| crystal | case | method | remark | result |
|---|---|---|---|---|
| aqueous cleavage of the Si-O bond of Si(OH)3-OC2H5 (a cluster model of deposited SiO2) by acid hydrolysis with H3O⁺ | explicit solvation by 3 further H2O, 1 mol dm⁻³ etchant, by an associative mechanism | r2SCAN-D4/SMD//B3LYP-D4 | this method missed its lab check; the change with temperature is unreliable; probably too high, as the hydronium must stay beside the bond | log10 of the Eyring rate per bond in s⁻¹ (80 °C, 1 mol/L of etchant) 1.9; log10 of the Eyring rate per bond in s⁻¹ (160 °C, 1 mol/L of etchant) 2.0 |
| the aqueous cleavage of the In-N bond of [In(OH)3-NH2]⁻ (a cluster model of InN in an alkali) by F⁻ | 3 further explicit waters, etchant at 1 mol/L, a path on which the metal first binds the new group | ωB97M-V/C-PCM//B3LYP-D4 | this method missed its lab check; the change with temperature is unreliable; continuum solvation is poor at so high a charge; the metal has fewer neighbors than in many solids, so may react far more easily than its film; the metal may hold too few waters; ωB97M-V's barriers on metals are below measured ones | log10 of the Eyring rate per bond in s⁻¹ (80 °C, 1 mol/L of etchant) 9.6 |
| breaking of the Si-Ge bond in a cluster model of SiGe, SiH2(GeH3)-GeH3, on reaction with HCl in the aqueous phase | explicit solvation by 3 extra waters, 1 molar etchant in preassociated form, direct channel, not via an adduct | LC-ωPBE-D3(BJ)/SMD//B3LYP-D4 | this method missed its lab check; the change with temperature is unreliable; rough, as its top isn't a saddle; ωB97M-V's barriers for Ge and SiGe are far above those from measured etch rates | log10 of the Eyring rate per bond in s⁻¹ (80 °C, 1 mol/L of preassociated etchant) -6.4 |
| the aqueous cleavage of the Ge-H bond of GeH2(SiH3)-H (a cluster model of SiGe) by F⁻ | 3 further explicit waters, etchant at 1 mol/L, direct path with no adduct | DLPNO-CCSD(T)/CBS//B3LYP-D4 plus ωB97M-V/SMD solvation | this method missed its lab check; the change with temperature is unreliable; ωB97M-V's barriers for Ge and SiGe are far above those from measured etch rates | log10 of the Eyring rate per bond in s⁻¹ (80 °C, 1 mol/L of etchant) -17.4 |
| the aqueous cleavage of the Si-O bond of Si(OSiH3)2(NH2)-OSiH3 (a cluster model of silicon oxynitride) by water | 3 further explicit waters, in pure water, associative path | LC-ωPBE-D3(BJ)/SMD//B3LYP-D4 | this method missed its lab check; the change with temperature is unreliable | log10 of the Eyring rate per bond in s⁻¹ (80 °C, in pure water) -0.7; log10 of the Eyring rate per bond in s⁻¹ (160 °C, in pure water) -0.2 |
| the aqueous cleavage of the Si-O bond of Si(OSiH3)(OH)2-OSiH3 (a cluster model of SiO2) by H2F3⁻ | 3 further explicit waters, etchant at 1 mol/L, associative path | LC-ωPBE-D3(BJ)/SMD//B3LYP-D4 | this method missed its lab check; the change with temperature is unreliable | log10 of the Eyring rate per bond in s⁻¹ (80 °C, 1 mol/L of etchant) 2.0 |
| HF2⁻-induced Si–O bond scission in Si(CH3)3–OH (low-k OSG cluster model) in aqueous solution | explicit solvation by 3 extra waters, 1 molar etchant, direct channel, not via an adduct | DLPNO-CCSD(T)/CBS//B3LYP-D4 plus ωB97M-V/SMD solvation | this method missed its lab check; the change with temperature is unreliable | log10 of the Eyring rate per bond in s⁻¹ (80 °C, 1 mol/L of etchant) -0.7 |
| the aqueous cleavage of the Zr-N bond of Zr(OH)3-NHZr(OH)3 (a cluster model of the oxidised surface of a nitride of Zr) by H2O2 (keeping its O-O bond) | 3 further explicit waters, etchant at 1 mol/L, a path on which the metal first binds the new group | PBE0-D3(BJ)/SMD//B3LYP-D4 | this method missed its lab check; the change with temperature is unreliable; the metal has fewer neighbors than in many solids, so may react far more easily than its film; the metal may hold too few waters; ωB97M-V's barriers on metals are below measured ones; forms with a further bridge, which can be much lower, were left out | log10 of the Eyring rate per bond in s⁻¹ (80 °C, 1 mol/L of etchant) 5.9 |